With LDA, we obtain for In2CuAu3Sn3 in P3m1 (remark: doubtful) a density of states within about 0.2 eV of the Fermi level of 0.307 states/eV per atom. With vdW-DF, we obtain for FeCo2Al4 in I4/mmm a density of states within about 0.2 eV of the Fermi level of 0.412 states/eV per atom, a spin polarisation near the Fermi level of 9.81 % and a largest spin moment on one atom of 0.233 μB. With r2SCAN, we obtain for TiCoSi in P-62m (strained +0.75% in shear between [11-20] and [0001]) a density of states within about 0.2 eV of the Fermi level of 0.656 states/eV per atom, an energy relative to the unstrained cell of 0.316 meV/atom and a shear stress of 1.046 GPa. With AM05, we obtain for RuO2 in P42/mnm (+0.5% biaxial strain in the (110) plane) a density of states within about 0.2 eV of the Fermi level of 0.608 states/eV per atom, an energy relative to the unstrained cell of 0.976 meV/atom and a mean in-plane stress, positive in tension of 3.443 GPa. With WC, we obtain for TiPt2Al5 in I4/mmm a density of states within about 0.2 eV of the Fermi level of 0.308 states/eV per atom. With PBEsol, we obtain for YRu3Si2 in P6/mmm (+2% (10-10) biaxial strain, out-of-plane dimension fixed) (remark: doubtful) a density of states within about 0.2 eV of the Fermi level of 0.995 states/eV per atom. With WC, we obtain for CoB in Pnma (strained +4.5% in shear between [100] and [010]) (remark: doubtful: the average over energy may be far from the value at the Fermi level itself, and can even change the other way) a density of states within about 0.2 eV of the Fermi level of 0.202 states/eV per atom. Calculations on ScHf4Fe5 in P4/mmm (on the lattice of ScTa4Fe5) with TPSS yield a density of states within about 0.2 eV of the Fermi level of 0.279 states/eV per atom. Calculations on Sc3CoGa3Ge2 in P-62m with WC yield a density of states within about 0.2 eV of the Fermi level of 0.302 states/eV per atom. With rVV10, we obtain for RhNi3Al4 in P4/mmm a density of states within about 0.2 eV of the Fermi level of 0.523 states/eV per atom. With r2SCAN, we obtain for CoAg4Cu5 in P3m1 a density of states within about 0.2 eV of the Fermi level of 0.375 states/eV per atom, a spin polarisation near the Fermi level of -24.09 % and a largest spin moment on one atom of 2.022 μB. Calculations on KGeO in I4/mmm with LDA yield a density of states within about 0.2 eV of the Fermi level of 0.333 states/eV per atom. Calculations on AgCo4Ni3 in P3m1 ((0001)-plane biaxial strain: -0.75%) with BEEF-vdW yield a density of states within about 0.2 eV of the Fermi level of 1.111 states/eV per atom, a spin polarisation near the Fermi level of -71.53 %, a largest spin moment on one atom of 1.735 μB, an energy relative to the unstrained cell of 1.678 meV/atom and a mean in-plane stress, positive in tension of -2.967 GPa. With BEEF-vdW, we obtain for Pt3HgIn2 in P4/mmm ((001)-plane biaxial strain: +1.5%) (remark: doubtful: it relaxed to a cell whose proportions differ from the given one's by over 8%) a density of states within about 0.2 eV of the Fermi level of 0.433 states/eV per atom, an energy relative to the unstrained cell of 0.763 meV/atom and a mean in-plane stress, positive in tension of -0.372 GPa. With HSE06, we obtain for BaMgAgGa in R3m (+3.6% uniaxial deformation along [0001]) a density of states within about 0.2 eV of the Fermi level of 0.507 states/eV per atom and a mean Fermi velocity of 4.459 10⁵ m/s. With PBEsol, we obtain for Y2W in I4/mmm a density of states within about 0.2 eV of the Fermi level of 1.429 states/eV per atom and a mean Fermi velocity of 3.440 10⁵ m/s. With PBEsol, we obtain for WAu5 in Cmmm a density of states within about 0.2 eV of the Fermi level of 0.807 states/eV per atom. Calculations on MgZrPt in P-62m with MS0 yield a density of states within about 0.2 eV of the Fermi level of 0.754 states/eV per atom. With MGGAC, we obtain for Y2Ga2Se in R-3m (-3% biaxial strain in the (0001) plane) a density of states within about 0.2 eV of the Fermi level of 0.185 states/eV per atom. Calculations on Pt3AgCu2Al2 in Pmmm with PBEsol yield a density of states within about 0.2 eV of the Fermi level of 0.236 states/eV per atom, a shear modulus (Hill average) of 77.80 GPa, a Young's modulus (Hill average) of 205.9 GPa, a Poisson's ratio (Hill average) of 0.324, a longitudinal speed of sound in a polycrystal of 4.776 km/s and a transverse speed of sound in a polycrystal of 2.439 km/s. With HSE06, we obtain for Ag6Cu in R-3 a density of states within about 0.2 eV of the Fermi level of 0.239 states/eV per atom. With BLYP, we obtain for Pt2AgNiSi4 in Pm a density of states within about 0.2 eV of the Fermi level of 0.329 states/eV per atom. Calculations on Mg4In3Cd in P4/mmm with HSE06 yield a density of states within about 0.2 eV of the Fermi level of 0.334 states/eV per atom. With r2SCAN, we obtain for TiFe4In in F-43m (+2.4% (111) biaxial strain, out-of-plane dimension fixed) (remark: doubtful) a density of states within about 0.2 eV of the Fermi level of 0.963 states/eV per atom, a spin polarisation near the Fermi level of -42.86 %, a largest spin moment on one atom of 2.641 μB, an orbital moment of the most magnetic element of 0.044 μB, an energy relative to the unstrained cell of 14.86 meV/atom and a mean in-plane stress, positive in tension of 6.250 GPa.